Simulation summary

Calculations on Sr2LaFeO6 [Fm-3m] with r²SCAN (remark: not the ground state; without LO-TO splitting) yield a highest Γ-point phonon frequency of 759 cm⁻¹.

Calculations on BaAl2Si2 [I4/mmm, no. 139] with HSE06 yield a DOS within ~0.2 eV of E_F of 0.204 states/eV per atom.

Calculations on Hf3Si [I4/mmm, no. 139] with r²SCAN yield a theoretical density of 11.96 g/cm³, a ⟨d_NN⟩ of 2.924 Å, a unit-cell parameter a of 4.135 Å, a c-axis lattice parameter of 9.155 Å and a ⟨d_NN⟩ (Hf site, 12-fold coordination) of 3.031 Å.

Calculations on CaSnSeO6 [P312, no. 149] with SevenNet-l3i5 (machine-learned potential) yield a G_VRH of 44.95 GPa, a modulus of elasticity (Hill average) of 117.1 GPa, a single-crystal elastic constant C11 of 220.3 GPa, a single-crystal elastic constant C12 of 109.1 GPa, a single-crystal elastic constant C13 of 52.03 GPa and a single-crystal elastic constant C33 of 107.1 GPa.

Calculations on Al2In2P3Sb [Pmm2] with HISS+SOC yield a calculated E_gap of 1.72 eV.

With PBEsol, we obtain for PbCdSSe [R3m, no. 160] a θ_D from the mean sound velocity of 214.7 K.

With PBEsol, we obtain for TiPTe [Immm] (on the lattice of TiPSe) a frequency of the lowest Γ-point optical mode (negative values denote imaginary frequencies) of 139.2 cm⁻¹.

With HSE06, we obtain for Li5NCl2 [R-3m] a calculated lowest direct band-gap energy E_dir of 3.243 eV.

Calculations on In3AsSb2 [P-3m1, no. 164] with HSE06 (remark: doubtful: it includes the strain energy of another functional's geometry) yield a ΔE_f of -0.03 eV atom⁻¹.

With vdW-DF2, we obtain for ScGe [P21/m] a V/N of 20.6 Å³ per atom.

Calculations on MnFe2Sn3 [Cmmm, no. 65] with HSE06 yield a V/N of 20.0 Å³ per atom.

With OFR2, we obtain for Ca2PdRh [Fm-3m, no. 225] (in the Ca2PdAu lattice) a DOS within ~0.2 eV of E_F of 0.412 states/eV per atom.